DFT results

Al$_2$Sc$_2$YAs$_5$ (R3m) by MACE-MPA-0 (machine-learned potential) -> formation energy from the elements -0.84 eV per atom
CaRuO2Se (P4/mmm), at 15 GPa by PW91 (remark: doubtful) -> largest atomic spin magnetic moment 0.001 μ_B
PbSi5N8 (Pm) by r2SCAN -> computed minimum direct energy gap 1.980 eV
rutile-type ZrO$_2$ (P4$_2$/mnm) by CHGNet 0.3.0 (machine-learned potential) (remark: without LO-TO splitting) -> top zone-centre optical mode 729 cm⁻¹ [expt.: ZrO2 (monoclinic, P21/c): highest zone-centre phonon 757 cm⁻¹ (highest Raman-active mode, Raman spectroscopy)]
MnTiSr$_2$O$_6$ (P4/mmm), P = 4 GPa by PBEsol (remark: not the ground state) -> lattice parameter a 3.825 Å, lattice parameter c 7.592 Å, mass density 5.592 g/cc, mean NN distance 2.045 Å, min. Ti–1NN distance 1.912 Å, longest Ti–neighbour distance in the first coordination sphere 1.943 Å
Cd$_2$BaP$_2$ (P$\bar{3}$m1), (0001) biaxial strain, ε = -1.6% by PBE -> lowest zone-center optical phonon frequency (negative if imaginary) 68.10 cm⁻¹
InB$_5$N$_6$ (P$\bar{6}$m2) by LDA (remark: doubtful) -> density of states within about 0.4 eV of the Fermi energy 0.072 states/eV per atom
cubic SnRb$_2$Br$_6$ by r2SCAN -> computed minimum direct energy gap 1.680 eV
MoW$_2$SnS$_8$ (P3m1), ε_[11$\bar{2}$0] = -3%, uniaxial by r2SCAN+D3(BJ) -> energy relative to the unstrained structure 11.83 meV atom⁻¹, uniaxial stress (tension positive) -6.684 GPa
WTaSe$_4$ (P$\bar{3}$m1) by PBE -> computed band gap 0.00 eV
Al2NP (R3m), +1% biaxial strain in the (11-20) plane by PET-OMat-S+D3(BJ) (machine-learned potential) -> energy relative to the unstrained structure 2.604 meV atom⁻¹, average in-plane stress (tensile positive) 2.702 GPa
Pb$_8$AuPd (C222), fixed PdAuSn$_8$ cell by PBE (remark: doubtful) -> density of states within about 0.2 eV of the Fermi energy 0.487 states/eV per atom